LDA predicts that wurtzite-type GaN with magnesium substituted on 4.17% and silicon on 4.17% of the cation sites (stress-free, one quasi-random Ga44Mg2Si2N48 cell) (remark: the same calculation in r2SCAN+rVV10 missed its lab check) has an ordinary component of the high-frequency dielectric tensor, E ⊥ c of 5.55 and an out-of-plane optical dielectric constant (parallel to c) of 5.72.

HSE06 gives Gd-doped wurtzite Al₀.₇₅Sc₀.₂₅N with Gd on 4.17% of cation sites (stress-free, one quasi-random Al34Sc12Gd2N48 cell) (remark: the same calculation in r2SCAN+rVV10 missed its lab check) an ordinary component of the high-frequency dielectric tensor, E ⊥ c of 4.73 and an out-of-plane optical dielectric constant (parallel to c) of 4.90.

r²SCAN+rVV10 predicts that wurtzite AlN with Be on 4.17% of the cation sites and Hf on 4.17% of the cation sites (stress-free, one quasi-random Al44Be2Hf2N48 cell) (remark: this method missed its lab check) has an ordinary component of the high-frequency dielectric tensor, E ⊥ c of 4.34 and an out-of-plane optical dielectric constant (parallel to c) of 4.56.

LDA gives Mg-doped wurtzite ZnO with Mg on 41.7% of cation sites (stress-free, one quasi-random Zn28Mg20O48 cell) (remark: the same calculation in r2SCAN+rVV10 missed its lab check) an ordinary component of the high-frequency dielectric tensor, E ⊥ c of 3.84 and an out-of-plane optical dielectric constant (parallel to c) of 3.92.

PBEsol predicts that wurtzite GaN with La on 16.7% of the cation sites ((0001) film at +3% biaxial strain, one quasi-random Ga40La8N48 cell) (remark: the same calculation in r2SCAN+rVV10 missed its lab check) has an ordinary component of the high-frequency dielectric tensor, E ⊥ c of 7.08 and an out-of-plane optical dielectric constant (parallel to c) of 7.00.

HSE06 predicts that wurtzite ZnO with Mg on 25% of the cation sites, with the dopants confined to every second basal plane (stress-free, Zn36Mg12O48 cell) (remark: the same calculation in r2SCAN+rVV10 missed its lab check) has an ordinary component of the high-frequency dielectric tensor, E ⊥ c of 3.44 and an out-of-plane optical dielectric constant (parallel to c) of 3.47.

PBEsol gives B-doped wurtzite AlN with B on 4.17% of cation sites ((0001) film at +1% biaxial strain, one quasi-random Al46B2N48 cell) (remark: the same calculation in r2SCAN+rVV10 missed its lab check) an ordinary component of the high-frequency dielectric tensor, E ⊥ c of 4.62 and an out-of-plane optical dielectric constant (parallel to c) of 4.82.

LDA predicts that wurtzite AlN with In on 16.7% of the cation sites ((0001) film at -3% biaxial strain, one quasi-random Al40In8N48 cell) (remark: the same calculation in r2SCAN+rVV10 missed its lab check) has an ordinary component of the high-frequency dielectric tensor, E ⊥ c of 4.79 and an out-of-plane optical dielectric constant (parallel to c) of 5.13.

r2SCAN gives Er-doped wurtzite GaN with Er on 8.33% of cation sites (stress-free, one quasi-random Ga44Er4N48 cell) (remark: the same calculation in r2SCAN+rVV10 missed its lab check) an ordinary component of the high-frequency dielectric tensor, E ⊥ c of 5.56 and an out-of-plane optical dielectric constant (parallel to c) of 5.71.

LDA gives Sc-substituted wurtzite AlN (41.7% of all cation sites) with neighboring c-plane cation layers filled one by one (stress-free, Al28Sc20N48 cell) (remark: the same calculation in r2SCAN+rVV10 missed its lab check) an ordinary component of the high-frequency dielectric tensor, E ⊥ c of 5.65 and an out-of-plane optical dielectric constant (parallel to c) of 5.69.

r2SCAN gives wurtzite-type Zn₀.₆₇Mg₀.₃₃O containing Y at 12.5% of cation sites and charge-balancing cation vacancies at 6.25% of cation sites (stress-free, one quasi-random Zn23Mg16Y6O48 cell) (remark: the same calculation in r2SCAN+rVV10 missed its lab check) an ordinary component of the high-frequency dielectric tensor, E ⊥ c of 3.55 and an out-of-plane optical dielectric constant (parallel to c) of 3.58.

r2SCAN gives wurtzite-type AlN with calcium substituted on 16.7% and silicon on 16.7% of the cation sites ((0001) film at +2% biaxial strain, one quasi-random Al32Ca8Si8N48 cell) (remark: the same calculation in r2SCAN+rVV10 missed its lab check) an ordinary component of the high-frequency dielectric tensor, E ⊥ c of 4.53 and an out-of-plane optical dielectric constant (parallel to c) of 4.59.

r2SCAN gives La-doped wurtzite AlN with La on 8.33% of cation sites ((0001) film at +1% biaxial strain, one quasi-random Al44La4N48 cell) (remark: the same calculation in r2SCAN+rVV10 missed its lab check) an ordinary component of the high-frequency dielectric tensor, E ⊥ c of 4.67 and an out-of-plane optical dielectric constant (parallel to c) of 4.80.

PBEsol predicts that B-doped wurtzite AlN with B on 16.7% of cation sites ((0001) film at -1% biaxial strain, one quasi-random Al40B8N48 cell) (remark: the same calculation in r2SCAN+rVV10 missed its lab check) has an ordinary component of the high-frequency dielectric tensor, E ⊥ c of 4.66 and an out-of-plane optical dielectric constant (parallel to c) of 4.92.

r²SCAN+rVV10 gives wurtzite GaN with Ge on 18.8% of the cation sites and compensating vacancies on 6.25% of the cation sites (stress-free, one quasi-random Ga36Ge9N48 cell) (remark: this method missed its lab check) an ordinary component of the high-frequency dielectric tensor, E ⊥ c of 5.36 and an out-of-plane optical dielectric constant (parallel to c) of 5.50.

PBEsol gives wurtzite ZnO with Li on 8.33% of the cation sites and B on 8.33% of the cation sites (stress-free, one quasi-random Zn40Li4B4O48 cell) (remark: the same calculation in r2SCAN+rVV10 missed its lab check) an ordinary component of the high-frequency dielectric tensor, E ⊥ c of 4.54 and an out-of-plane optical dielectric constant (parallel to c) of 4.64.

HSE06 gives wurtzite-type Al₀.₆₇Sc₀.₃₃N with magnesium substituted on 8.33% and hafnium on 8.33% of the cation sites (stress-free, one quasi-random Al24Sc16Hf4Mg4N48 cell) (remark: the same calculation in r2SCAN+rVV10 missed its lab check) an ordinary component of the high-frequency dielectric tensor, E ⊥ c of 4.93 and an out-of-plane optical dielectric constant (parallel to c) of 5.24.

r2SCAN predicts that Ca-doped wurtzite Zn₀.₆₇Mg₀.₃₃O with Ca on 8.33% of cation sites (stress-free, one quasi-random Zn28Mg16Ca4O48 cell) (remark: the same calculation in r2SCAN+rVV10 missed its lab check) has an ordinary component of the high-frequency dielectric tensor, E ⊥ c of 3.56 and an out-of-plane optical dielectric constant (parallel to c) of 3.61.

r2SCAN predicts that wurtzite AlN with 18.8% Ca on the cation sublattice compensated by V_N on 6.25% of N sites (stress-free, one quasi-random Al39Ca9N45 cell) (remark: the same calculation in r2SCAN+rVV10 missed its lab check) has an ordinary component of the high-frequency dielectric tensor, E ⊥ c of 4.69 and an out-of-plane optical dielectric constant (parallel to c) of 4.88.

LDA gives Mg-doped wurtzite ZnO with Mg on 33.3% of cation sites ((0001) film at +1% biaxial strain, one quasi-random Zn32Mg16O48 cell) (remark: the same calculation in r2SCAN+rVV10 missed its lab check) an ordinary component of the high-frequency dielectric tensor, E ⊥ c of 4.02 and an out-of-plane optical dielectric constant (parallel to c) of 4.09.

r²SCAN+rVV10 predicts that wurtzite-type Al₀.₇₅Sc₀.₂₅N containing Ti at 12.5% of cation sites and charge-balancing cation vacancies at 4.17% of cation sites (stress-free, one quasi-random Al28Sc12Ti6N48 cell) (remark: this method missed its lab check) has an ordinary component of the high-frequency dielectric tensor, E ⊥ c of 5.39 and an out-of-plane optical dielectric constant (parallel to c) of 5.78.

PBEsol gives Sc-doped wurtzite AlN with Sc on 37.5% of cation sites (stress-free, one quasi-random Al30Sc18N48 cell) (remark: the same calculation in r2SCAN+rVV10 missed its lab check) an ordinary component of the high-frequency dielectric tensor, E ⊥ c of 5.49 and an out-of-plane optical dielectric constant (parallel to c) of 5.83.

r²SCAN+rVV10 gives Hf,C-codoped wurtzite AlN with 2.08% of the cation sites occupied by Hf and 2.08% of the anion sites by C (stress-free, one quasi-random Al47HfCN47 cell) (remark: this method missed its lab check) an ordinary component of the high-frequency dielectric tensor, E ⊥ c of 4.31 and an out-of-plane optical dielectric constant (parallel to c) of 4.54.

r2SCAN gives wz-Zn₀.₆₇Mg₀.₃₃O alloyed with S at an anion fraction of 2.08% (stress-free, one quasi-random Zn32Mg16O47S cell) (remark: the same calculation in r2SCAN+rVV10 missed its lab check) an ordinary component of the high-frequency dielectric tensor, E ⊥ c of 3.68 and an out-of-plane optical dielectric constant (parallel to c) of 3.75.